First-principles data

Task: estimate the r²SCAN result for KTb2CuSe4 in Cmcm, #63.
Answer: mass density 5.94 g cm⁻³ and formation energy with respect to competing phases -17 meV atom⁻¹

Task: estimate the r2SCAN+rVV10 result for CdZnGe2As4 in I-4, #82.
Answer: net magnetic moment μ 0.00 μ_B/atom

Q: What does Boltzmann equation in the hybrid HSE06, with Ga's mass set to 52 give for CoGa2O4 in Fd-3m, #227 (temperature: 300, mass of: Ga, mass: 52.0) (remark: without scattering by spins)?
A: The average κL at 300 K (HSE06 BTE, one element's mass modified) is 24.59 W/mK, the lattice thermal conductivity along the most conductive direction at 300 K from the Boltzmann transport equation (HSE06, atomic mass of one element changed) is 24.59 W/mK, the smallest eigenvalue of κ_lat (HSE06, phonon BTE, T = 300 K, one element's mass altered) is 24.59 W/mK, the phonon thermal conductivity anisotropy (highest/lowest direction) at 300 K from the Boltzmann equation in HSE06, with mass substitution on one element is 1.00, the average κL without isotope scattering at 300 K (HSE06 BTE, one element's mass modified) is 24.70 W/mK and the κ_lat(300 K) along the a axis from the BTE with HSE06 force constants and mass substitution on one element is 24.59 W/mK.

Task: estimate the r2SCAN+rVV10 result for GeSbS in P-1, #2.
Answer: κL along a at 300 K (BTE, r2SCAN) 3.29 W/mK, κph(300 K) parallel to b from the Peierls–Boltzmann equation at the r²SCAN level 8.36 W/mK, c-axis κ_lat at 300 K from first-principles Boltzmann transport (r²SCAN) 2.42 W/mK, Λ50 at 300 K (phonon BTE, r2SCAN) 40.2 nm, directionally averaged lattice thermal conductivity κl at 300 K for a monoisotopic composition (Peierls–Boltzmann equation, r2SCAN) 4.43 W/mK and proportion of heat-carrying phonon scattering due to four-phonon interactions in an r2SCAN BTE calculation at 300 K 14.2 %